{"formula": "ZnPtMn", "sg": "Imm2, orthorhombic", "xc": "r2SCAN meta-GGA", "zz component of the Mn electric-field-gradient tensor in its principal axis system [×10²¹ V/m²]": 1.62, "Mn-site field-gradient asymmetry parameter": 0.28, "magnitude of CQ(Mn) [MHz]": 12.9, "highest ν_NQR(Mn) [MHz]": 3.82, "zz component of the Zn electric-field-gradient tensor in its principal axis system [×10²¹ V/m²]": 2.81, "Zn-site field-gradient asymmetry parameter": 0.63}
{"formula": "Sc3CrC4", "sg": "Immm", "xc": "r2SCAN meta-GGA", "zz component of the Cr electric-field-gradient tensor in its principal axis system [×10²¹ V/m²]": 4.67, "Cr-site field-gradient asymmetry parameter": 0.34, "magnitude of CQ(Cr) [MHz]": 16.9, "highest ν_NQR(Cr) [MHz]": 8.63, "zz component of the C electric-field-gradient tensor in its principal axis system [×10²¹ V/m²]": 1.59, "C-site field-gradient asymmetry parameter": 0.27}
{"formula": "Tm2SrO4", "sg": "Pnma, orthorhombic", "xc": "r2SCAN meta-GGA", "zz component of the Sr electric-field-gradient tensor in its principal axis system [×10²¹ V/m²]": -2.85, "Sr-site field-gradient asymmetry parameter": 0.31, "magnitude of CQ(Sr) [MHz]": 21.0, "highest ν_NQR(Sr) [MHz]": 3.48}
{"formula": "Zn2Au2Ag", "sg": "P4/mbm, tetragonal", "xc": "r2SCAN meta-GGA", "zz component of the Ag electric-field-gradient tensor in its principal axis system [×10²¹ V/m²]": 6.46, "Ag-site field-gradient asymmetry parameter": 0.00, "zz component of the Zn electric-field-gradient tensor in its principal axis system [×10²¹ V/m²]": 4.00, "Zn-site field-gradient asymmetry parameter": 0.65, "magnitude of CQ(Zn) [MHz]": 11.8, "highest ν_NQR(Zn) [MHz]": 3.31}
{"formula": "HfNi2ZnSb2", "sg": "I-42d", "xc": "r2SCAN meta-GGA", "zz component of the Hf electric-field-gradient tensor in its principal axis system [×10²¹ V/m²]": 0.59, "Hf-site field-gradient asymmetry parameter": 0.00, "magnitude of CQ(Hf) [MHz]": 48.2, "highest ν_NQR(Hf) [MHz]": 10.3, "zz component of the Ni electric-field-gradient tensor in its principal axis system [×10²¹ V/m²]": -0.87, "Ni-site field-gradient asymmetry parameter": 0.83}
{"formula": "Ca2Ni2Ge", "sg": "C2/c", "xc": "r2SCAN meta-GGA", "zz component of the Ca electric-field-gradient tensor in its principal axis system [×10²¹ V/m²]": 3.39, "Ca-site field-gradient asymmetry parameter": 0.79, "magnitude of CQ(Ca) [MHz]": 3.34, "highest ν_NQR(Ca) [MHz]": 0.669, "zz component of the Ni electric-field-gradient tensor in its principal axis system [×10²¹ V/m²]": 3.52, "Ni-site field-gradient asymmetry parameter": 0.91}
{"formula": "AlPt9Nb2", "sg": "P4/mmm, tetragonal", "xc": "r2SCAN meta-GGA", "zz component of the Nb electric-field-gradient tensor in its principal axis system [×10²¹ V/m²]": 2.05, "Nb-site field-gradient asymmetry parameter": 0.00, "magnitude of CQ(Nb) [MHz]": 15.9, "highest ν_NQR(Nb) [MHz]": 2.65, "zz component of the Al electric-field-gradient tensor in its principal axis system [×10²¹ V/m²]": 0.26, "Al-site field-gradient asymmetry parameter": 0.00}
{"formula": "InMgGd", "sg": "P-62m, hexagonal", "xc": "r2SCAN meta-GGA", "zz component of the Gd electric-field-gradient tensor in its principal axis system [×10²¹ V/m²]": -12.1, "Gd-site field-gradient asymmetry parameter": 0.94, "magnitude of CQ(Gd) [MHz]": 372, "highest ν_NQR(Gd) [MHz]": 212, "zz component of the Mg electric-field-gradient tensor in its principal axis system [×10²¹ V/m²]": 0.24, "Mg-site field-gradient asymmetry parameter": 0.91}
{"formula": "RuNbSrAs2", "sg": "I-4m2, tetragonal", "xc": "r2SCAN meta-GGA", "zz component of the As electric-field-gradient tensor in its principal axis system [×10²¹ V/m²]": 8.63, "As-site field-gradient asymmetry parameter": 0.40, "magnitude of CQ(As) [MHz]": 64.9, "highest ν_NQR(As) [MHz]": 33.3}
{"formula": "Pd9ScTe2", "sg": "P4/mmm, tetragonal", "xc": "r2SCAN meta-GGA", "zz component of the Sc electric-field-gradient tensor in its principal axis system [×10²¹ V/m²]": 0.54, "Sc-site field-gradient asymmetry parameter": 0.00, "magnitude of CQ(Sc) [MHz]": 2.88, "highest ν_NQR(Sc) [MHz]": 0.617, "zz component of the Te electric-field-gradient tensor in its principal axis system [×10²¹ V/m²]": 5.05, "Te-site field-gradient asymmetry parameter": 0.00}
{"formula": "BiSn2Ca2", "sg": "P4/mbm, tetragonal", "xc": "r²SCAN+rVV10", "zz component of the Ca electric-field-gradient tensor in its principal axis system [×10²¹ V/m²]": 1.93, "Ca-site field-gradient asymmetry parameter": 0.71, "magnitude of CQ(Ca) [MHz]": 1.90, "highest ν_NQR(Ca) [MHz]": 0.386, "zz component of the Sn electric-field-gradient tensor in its principal axis system [×10²¹ V/m²]": -16.5, "Sn-site field-gradient asymmetry parameter": 0.11}
{"formula": "Ni4PtIn", "sg": "F-43m", "xc": "r2SCAN meta-GGA", "zz component of the Ni electric-field-gradient tensor in its principal axis system [×10²¹ V/m²]": 0.42, "Ni-site field-gradient asymmetry parameter": 0.00, "magnitude of CQ(Ni) [MHz]": 1.63, "highest ν_NQR(Ni) [MHz]": 0.815, "zz component of the Pt electric-field-gradient tensor in its principal axis system [×10²¹ V/m²]": 0.00, "zz component of the In electric-field-gradient tensor in its principal axis system [×10²¹ V/m²]": 0.00}